First-principles data

According to scalar-relativistic r²SCAN, a two-atom system of uncharged Ca and Sb in free space (lowest-lying state found, classical elastic scattering, repulsive part of the interaction, vs. relative kinetic energy) (remark: not checked against measurements) has a diffusion cross section at 100 eV of 4.81 Å², a diffusion cross section at 300 eV of 2.84 Å², a diffusion cross section at 1000 eV of 1.44 Å² and a diffusion cross section at 3000 eV of 0.715 Å².
According to r2SCAN meta-GGA, an O atom (neighbours Ga at 1.87 Å (which has 4 O), Zn at 1.89 Å (3 O), Zn at 2.06 Å (4 O), Zn at 2.12 Å (4 O); 3.26 Å from the defect) at an O vacancy (charge +2; the missing O was bonded to 2 Ga and 2 Zn; nearest metals Zn at 1.8 Å, Zn at 2.5 Å, Ga at 2.5 Å, Ga at 2.6 Å and Zn at 3.5 Å) in a-InGaZnO4 (low density, 5.24 g/cc) (remark: such values missed their lab check; a learned potential made the glass; includes a lasting rearrangement of the glass; the sign means little, as η is near 1) has a ¹⁷O quadrupole coupling constant (C_Q) of 2.67 MHz and an electric-field-gradient (EFG) asymmetry η of 0.83.
According to a collision-limit estimate on r²SCAN-D4//PBE0-D3(BJ), the gas-phase reaction TaCl3(NH2)2 → TaCl2(NH2)2 + Cl (remark: not checked against measurements) has an upper-limit estimate of log10(k_∞ / s⁻¹) at T = 200 °C of -26.9, an upper-limit estimate of log10(k_∞ / s⁻¹) at T = 300 °C of -19.2 and an upper-limit estimate of log10(k_∞ / s⁻¹) at T = 400 °C of -13.8.
At the B2GP-PLYP-D3(BJ)//ωB97X-D3(BJ) level, the gas-phase dissociation AlBr2I → AlBrI + Br (remark: not checked against measurements) shows a BDE at 0 K of 4.10 eV.
According to ωB97M-V/SMD//B3LYP-D4, the third transition state in the aqueous cleavage of the Si-N bond of Si(NH2)3-N(SiH3)2 (a cluster model of silicon nitride) by water (helped by H2PO4⁻) (3 further explicit waters, etchant at 1 mol/L, associative path; at this point: H transfer) has a Si–N(leaving group) Wiberg bond index of 0.56, an IAO-derived charge of the silicon center of 1.70 e and a partial charge on the leaving nitrogen from intrinsic atomic orbital analysis of -1.21 e.
At the rev-vdW-DF2 level, *CHNH2 → *CNH2 + *H on the Al/Ir-terminated IrAl(110) facet (remark: not checked against measurements) shows a ΔE_rxn (species adsorbed separately) of -0.31 eV.
At the HSE06 on r²SCAN geometries level, an ordered alloy formed by replacing 1 out of every 8 Ga atoms with C in gallium(III) arsenide (GaAs) (No. 216) (electrically neutral F-43m cell of Ga7CAs8, shear loading along [11-2] on (111), fully relaxed apart from the imposed shear) (remark: on a coarse k-mesh that may miss the band edges) shows an energy gap E_g at the strain where the r2SCAN stress is largest (top of the filled states to bottom of the empty states, vanishing if the solute adds free electrons or holes) of 0.00 eV.
According to ωB97M-V/SMD//B3LYP-D4, the first intermediate in the aqueous cleavage of the Si-N bond of Si(OSiH3)3-NHSiH3 (a cluster model of silicon oxynitride) by OH⁻ (3 further explicit waters, etchant at 1 mol/L, associative path; at this point: adduct) has a Si–N(leaving group) Wiberg bond index of 0.71, an IAO-derived charge of the silicon center of 1.80 e and a partial charge on the leaving nitrogen from intrinsic atomic orbital analysis of -1.16 e.
According to LAK + Boltzmann transport with a constant mean free path, CaAu (No. 63) (r²SCAN geometry, a < c < b setting) (remark: not checked against measurements) has a transverse orbital magnetoresistance Δρ/ρ at Bλ = 100 T nm (averaged over three axes) of 1.1 %, a transverse orbital magnetoresistance Δρ/ρ at Bλ = 1000 T nm (averaged over three axes) of 36 %, a longitudinal orbital MR ratio [ρ(B) − ρ(0)]/ρ(0) at Bℓ = 100 T nm, three-axis mean of 0.47 % and a longitudinal orbital MR ratio [ρ(B) − ρ(0)]/ρ(0) at Bℓ = 1000 T nm, three-axis mean of 14 %.
At the harmonic transition-state theory on optB88-vdW//rev-vdW-DF2 level, the reaction Mo((CH3)3CN)2(N(CH3)2)(NH2)* → Mo((CH3)3CN)2(N(CH3)2)(NH)* + H* on Mo/N-terminated β-Mo2N(001) (remark: the same calculation in rev-vdW-DF2 missed its lab check on barriers; the program warned about an electronic state) shows a log10 of the forward rate constant in s⁻¹ at 200 °C of -0.4, a log10 of the forward rate constant in s⁻¹ at 300 °C of 2.0, a log10 of the forward rate constant in s⁻¹ at 400 °C of 3.7 and a log10 of the site-normalized backward rate constant in s⁻¹ at unit coverages, 300 °C of 2.5.
At the r2SCAN meta-GGA level, an extra Li atom in hydrogenated amorphous silicon carbonitride (SiCN:H) with 21% H (charge +1, mean over cells) (remark: the glass is a bond-switching model) shows a Bader charge of Li at the transition state of migration of 0.89 e, a transition-state total magnetic moment for migration of 0 μB, a nearest-neighbor distance of Li at the transition state of migration of 1.75 angstrom and a strain energy of the amorphous host at the migration saddle point of 0.12 eV.
At the PBE0-D3(BJ) level, the gas-phase reaction Ni(CO)3(thf) → Ni(CO)3 + THF (thf: tetrahydrofuran) (remark: this method missed its lab check) shows a BDE_298 of 34.5 kJ/mol and a molar reaction entropy Δ_rS_m at 298 K and 1 bar of 150 J/(mol K).
According to harmonic transition-state theory on r²SCAN+rVV10//rev-vdW-DF2, the reaction Ti(N(CH3)2)2Cl2* → Ti(N(CH3)2)Cl2* + N(CH3)2* on Al-terminated Al3Ti(110) (remark: the same calculation in rev-vdW-DF2 missed its lab check on barriers) has a log10 of the forward rate constant in s⁻¹ at 200 °C of 6.4, a log10 of the forward rate constant in s⁻¹ at 300 °C of 7.7, a log10 of the forward rate constant in s⁻¹ at 400 °C of 8.6, a log10 of the site-normalized backward rate constant in s⁻¹ at unit coverages, 300 °C of 4.7 and a log10 of the reactive sticking probability at 300 °C of 0.0.
At the HSE06 hybrid DFT level, Fe_Zr in monoclinic zirconium dioxide (charge +2, spin 3, about C1 symmetry, nucleus: O with 1 Fe at 2.21 Å and 2 Zr at 2.25 to 2.30 Å, 2.21 Å from the atom with the most spin) shows a p contribution to the site's PAW-sphere spin magnetisation of 0.775 electrons.
According to HSE06 hybrid DFT, CrB-type HfAl (Cmcm) (remark: not checked against measurements) has a product of bulk resistivity and electron mean free path for current along a, with constant mean free path of 7.13 ×10⁻¹⁶ Ω m², a ρ₀λ product along b (constant mean free path approximation) of 22.4 ×10⁻¹⁶ Ω m², a ρλ along the c axis at constant λ of 20.2 ×10⁻¹⁶ Ω m² and a direction-averaged ρ₀λ product (constant mean free path approximation) of 12.8 ×10⁻¹⁶ Ω m².
At the optB88-vdW//rev-vdW-DF2 level, Mo((CH3)3CN)2(N(CH3)2)2 adsorbed on Mo(321) (remark: the same calculation in rev-vdW-DF2 missed its lab check on binding energies; some starts fell apart, so it may be short-lived) shows a harmonic Gibbs free energy of adsorption at 10 Pa and 200 °C of -2.88 eV, a harmonic Gibbs free energy of adsorption at 10 Pa and 300 °C of -2.49 eV and a harmonic Gibbs free energy of adsorption at 10 Pa and 400 °C of -2.11 eV.
According to HSE06 on r²SCAN geometries, an O atom (neighbours Ga at 1.85 Å (which has 4 O), Ga at 1.87 Å (4 O), Ga at 2.03 Å (4 O); 2.97 Å from the defect) at an O vacancy (charge +2; the missing O was bonded to 3 Ga and 1 Zn; nearest metals Ga at 1.9 Å, Zn at 2.4 Å, Ga at 2.4 Å, Ga at 2.5 Å and Ga at 3.2 Å) in amorphous Ga-Zn oxide (Ga:Zn = 5:1) (remark: such values missed their lab check; a learned potential made the glass) has a ¹⁷O quadrupole coupling constant (C_Q) of 5.80 MHz and an electric-field-gradient (EFG) asymmetry η of 0.07.
According to r2SCAN meta-GGA, Si migration by the interstitial mechanism in MoN (Pnma) (axes b < c < a) has a q_Bader(Si) at the transition state of 1.64 e, a magnetic moment of Si at the transition state of 0.0 μB, a V_rel (saddle point) of 20.2 Å³ and a shortest Si-N interatomic distance at the saddle point of 1.62 angstrom.
At the ωB97X-D3(BJ) level, the formation of Nb(N(CH3)2)I4 and SiH3I from NbI5 and SiH3N(CH3)2 by gas-phase ligand exchange shows a length of the reacting Nb–I bond in the first reactant of 2.60 angstrom, a Mayer bond index for the Nb-I bond that reacts in the first reactant of 1.27, a net charge on the Nb atom in reactant 1 by Hirshfeld partitioning of 0.46 e, a separation between the Si and N atoms of the second reactant's reacting bond of 1.72 angstrom, a Mayer's bond order for the reacting silicon-nitrogen bond in the second-listed reactant of 1.11 and a net atomic charge of Si in the second reactant from Hirshfeld analysis of 0.34 e.
According to RPBE + harmonic transition-state theory on rescaled r²SCAN geometries and vibrations, F diffusing interstitially in palladium silicide (Pd2Si) (No. 189) (along the [001] axis of maximum diffusivity) (remark: not checked against measurements) has a log₁₀[D(100 °C)/(m² s⁻¹)] of -24.3, a log₁₀[D(400 °C)/(m² s⁻¹)] of -16.3, a log₁₀[D(800 °C)/(m² s⁻¹)] of -12.6, an activation energy for diffusion from the Arrhenius slope at 400 °C of 1.33 eV and a log10 D_0 (D_0 in m²/s, T = 400 °C) of -6.3.
At the ωB97M-V//ωB97X-D3(BJ) level, gaseous SnCl2(NMe2) (name: dichloro(dimethylamido)tin) shows an energy change of the anion on relaxation from the neutral geometry of -0.61 eV.
At the PBEsol on r²SCAN geometries level, Ni substituting for Ru at the unstable stacking fault for 1/3[1-100] slip on (0001) in ruthenium metal (Ru) (No. 194) (remark: not checked against measurements; the reference site may not be converged) shows a segregation energy at the site closest to the fault plane (negative = bound) of -0.343 eV.
According to optB88-vdW//r²SCAN+rVV10, the reaction O-H* + Mo(NtBu)2(NMe2)2 → O-Mo(NtBu)2(NMe2)* + HNMe2 (Mo(NtBu)2(NMe2)2 = bis(tert-butylimido)bis(dimethylamido)molybdenum) at a full inhibitor layer of (dimethylamino)trimethylsilane (bound by SiMe3(NMe2) + H* → SiC3H9* + C2H7N; 2.7 per nm²) on amorphous Al2O3 with 7.2 OH per nm² (1.11 nm² cell) (remark: not checked against measurements; crowded by its periodic images; one patch of a glass that a learned potential made; the slab has a lower form) has an activation energy E_a referenced to the adsorbed state of 2.92 eV.
At the PBE0-D3(BJ) level, the gas-phase reaction MoO2(tBu-amd)2 + NH3 → MoO2(NH2)(tBu-amd) + HtBu-amd (tBu-amd: N,N'-di-tert-butylacetamidinato) (remark: not checked against measurements; the barrier from the reactants' complex may be much higher) shows a ΔH^‡ at 298 K for one step, referenced to isolated reactants of 67.2 kJ/mol and an entropy of activation at 298 K and 1 bar (elementary step, from separated reactants) of -173 J/(mol K).
According to TASK, epsilon-Cu3Sn (No. 59) (a < b setting) (remark: not checked against measurements) has a G/A (ballistic) across (001) of 0.730 ×10¹⁵ S/m², a G/A (ballistic) across (100) of 0.742 ×10¹⁵ S/m², a G/A (ballistic) across (010) of 0.795 ×10¹⁵ S/m², a G/A (ballistic) across (110) of 0.792 ×10¹⁵ S/m², a G/A (ballistic) across (101) of 0.779 ×10¹⁵ S/m² and a G/A (ballistic) across (011) of 0.754 ×10¹⁵ S/m².
At the HSE06 hybrid DFT level, a Si atom (bonded to 4 O at 1.58 to 1.61 Å; 5.9 Å into the amorphous SiO2 from the interface) (the lower in binding energy of 2 such) in a stack of amorphous SiO2 with an orthorhombic HfO2(100) overlayer (remark: one small model of the interface) shows a ground-state intrinsic atomic orbital charge q_IAO of Si of 1.86 e.
At the PBEsol + Boltzmann transport with a constant relaxation time level, pyrite-type silicon diphosphide (No. 205) (r2SCAN-relaxed structure) (remark: the same calculation in r2SCAN missed its lab check on Hall coefficients for a constant mean free path; the mean Hall coefficient's sign depends on the scattering that is assumed) shows a weak-field ordinary Hall coefficient at 295 K of -3.79 ×10⁻¹⁰ m³/C.
At the rev-vdW-DF2 level, N2O on the (110) surface of tungsten (remark: some starts fell apart, so it may be short-lived) shows a ΔE_ZPE,ads of 0.01 eV, a total net Bader charge summed over the adsorbate atoms of -0.24 e, a change in work function due to adsorption of one adsorbate per 1.14 nm² of -0.12 eV and a maximum harmonic vibrational wavenumber of the adsorbate of 2268 1/cm.
According to binary-encounter-Bethe (BEB) theory on Hartree-Fock orbitals with an ωB97M-V threshold, gaseous CuMe (name: methylcopper) (remark: not checked against measurements; Hartree-Fock's electronic state may differ from DFT's) has a Maxwellian electron-impact ionization rate coefficient at T_e = 2 eV of 2.5e-16 m³/s, a Maxwellian electron-impact ionization rate coefficient at T_e = 3 eV of 1.6e-15 m³/s, a Maxwellian electron-impact ionization rate coefficient at T_e = 5 eV of 8.7e-15 m³/s and a Maxwellian electron-impact ionization rate coefficient at T_e = 10 eV of 4.1e-14 m³/s.
At the r²SCAN+rVV10 level, one Ne atom in methyl-terminated OSG (SiCOH) with Me/Si ≈ 0.33 (Si30C10O55H30 cell) (diffusion bottleneck in one simulation cell, ring of 9 Si + 9 O, center 2.15 Å from the nearest unperturbed host atom, closest contact d(Ne–H) = 2.27 Å) (remark: not checked against measurements; the glass is a bond-switching model) shows a gas permeation barrier, taken as the maximum insertion energy along the easiest path through the glass with respect to the free gas of 0.03 eV, a percolation barrier for diffusion through the glass, measured from the deepest site of 0.16 eV and a permeation-barrier zero-point correction ΔE_ZPE of 0.02 eV.
According to HSE06 on r²SCAN+rVV10 geometries, the rock-salt phase of Al0.67Sc0.33N containing 2.08 at.% Ca (cation basis) and 2.08 at.% O (anion basis) (zero external stress, random alloy modelled by one Al31Sc16CaN47O SQS) (remark: the same calculation in r2SCAN+rVV10 missed its lab check) has a ΔE relative to wurtzite of 123.1 meV per formula unit.
At the r²SCAN with spin–orbit coupling + Boltzmann transport with a constant mean free path level, Heusler ScNi2Sn (r2SCAN-relaxed structure) (remark: the same calculation in r2SCAN missed its lab check) shows an apparent carrier conc. n_Hall at 295 K (from magnitude of avg. R_H) of 3.06 ×10²² cm⁻³ and a μ_H/λ at 295 K (mean free path λ in nm) of 1.56 cm²/Vs.